Simulation summary

wurtzite-type Zn0.67Mg0.33O containing La at 12.5% of cation sites and charge-balancing cation vacancies at 6.25% of cation sites, unstressed, disorder represented by a single Zn23Mg16La6O48 quasirandom cell | r2SCAN+rVV10 | effective coordination number of Zn: 4.0 | mean bond length at Zn sites: 1.974 Å | effective coordination number of Mg: 4.2 | mean bond length at Mg sites: 1.992 Å | effective coordination number of La: 4.6 | mean bond length at La sites: 2.350 Å
ZnO in the layered hexagonal phase, with the layers constrained to be flat, in-plane cell vectors of the wurtzite phase's (0001) plane scaled by 0% biaxial strain | r2SCAN+rVV10 | effective coordination number of Zn: 3.1 | mean bond length at Zn sites: 1.872 Å | effective coordination number of O: 3.1 | mean bond length at O sites: 1.872 Å
Be-substituted wurtzite ZnO (4.17% cation-site substitution), unstressed, disorder represented by a single Zn46Be2O48 quasirandom cell | r2SCAN+rVV10 | effective coordination number of Zn: 4.0 | mean bond length at Zn sites: 1.965 Å | effective coordination number of Be: 4.0 | mean bond length at Be sites: 1.691 Å | effective coordination number of O: 3.9 | mean bond length at O sites: 1.944 Å
layered hexagonal ZnO alloyed with Na and Ga (25% and 25% of the cation sublattice, respectively), flat layers imposed, unstressed, disorder represented by a single Zn24Na12Ga12O48 quasirandom cell | r2SCAN+rVV10 | effective coordination number of Zn: 4.3 | mean bond length at Zn sites: 2.021 Å | effective coordination number of Na: 4.7 | mean bond length at Na sites: 2.241 Å | effective coordination number of Ga: 4.3 | mean bond length at Ga sites: 1.916 Å
Cd-substituted wurtzite ZnO (25% cation-site substitution), (0001) thin film under +1% biaxial strain, one quasirandom Zn36Cd12O48 supercell | r2SCAN+rVV10 | effective coordination number of Zn: 4.0 | mean bond length at Zn sites: 1.979 Å | effective coordination number of Cd: 4.0 | mean bond length at Cd sites: 2.184 Å | effective coordination number of O: 3.8 | mean bond length at O sites: 2.010 Å
wurtzite ZnO with 25% Li and 25% B on the cation sublattice, unstressed, disorder represented by a single Zn24Li12B12O48 quasirandom cell | r2SCAN+rVV10 | effective coordination number of Zn: 3.8 | mean bond length at Zn sites: 1.957 Å | effective coordination number of Li: 3.7 | mean bond length at Li sites: 1.947 Å | effective coordination number of B: 3.1 | mean bond length at B sites: 1.413 Å
layered hexagonal ZnO alloyed with Li and Ga (8.33% and 8.33% of the cation sublattice, respectively), flat layers imposed, unstressed, disorder represented by a single Zn40Li4Ga4O48 quasirandom cell | r2SCAN+rVV10 | effective coordination number of Zn: 4.4 | mean bond length at Zn sites: 2.019 Å | effective coordination number of Li: 4.0 | mean bond length at Li sites: 2.008 Å | effective coordination number of Ga: 4.6 | mean bond length at Ga sites: 1.922 Å
Cd-substituted wurtzite ZnO (8.33% cation-site substitution), unstressed, disorder represented by a single Zn44Cd4O48 quasirandom cell | r2SCAN+rVV10 | effective coordination number of Zn: 4.0 | mean bond length at Zn sites: 1.969 Å | effective coordination number of Cd: 4.0 | mean bond length at Cd sites: 2.166 Å | effective coordination number of O: 3.9 | mean bond length at O sites: 1.978 Å
ZB ZnO containing 25% magnesium (cation basis), unstressed, disorder represented by a single Zn36Mg12O48 quasirandom cell | r2SCAN+rVV10 | effective coordination number of Zn: 4.0 | mean bond length at Zn sites: 1.969 Å | effective coordination number of Mg: 4.0 | mean bond length at Mg sites: 1.958 Å | effective coordination number of O: 4.0 | mean bond length at O sites: 1.966 Å
wurtzite ZnO with 8.33% Na and 8.33% Al on the cation sublattice, unstressed, disorder represented by a single Zn40Na4Al4O48 quasirandom cell | r2SCAN+rVV10 | effective coordination number of Zn: 3.9 | mean bond length at Zn sites: 1.961 Å | effective coordination number of Na: 4.0 | mean bond length at Na sites: 2.185 Å | effective coordination number of Al: 4.0 | mean bond length at Al sites: 1.795 Å
Hf0.5Zr0.5O2:Zn (3.12 cat%) in the monoclinic P21/c phase with compensating V_O on 1.56% of sites, unstressed, disorder represented by a single Zr16Hf15ZnO63 quasirandom cell | r2SCAN+rVV10 | effective coordination number of Zn: 5.5 | mean bond length at Zn sites: 2.118 Å | effective coordination number of Hf: 6.7 | mean bond length at Hf sites: 2.124 Å | effective coordination number of Zr: 6.6 | mean bond length at Zr sites: 2.136 Å
beryllium-doped ZnO, hexagonal BN-like polymorph with planarity enforced, 8.33% cation-site doping, unstressed, disorder represented by a single Zn44Be4O48 quasirandom cell | r2SCAN+rVV10 | effective coordination number of Zn: 4.2 | mean bond length at Zn sites: 2.005 Å | effective coordination number of Be: 3.0 | mean bond length at Be sites: 1.624 Å | effective coordination number of O: 3.6 | mean bond length at O sites: 1.928 Å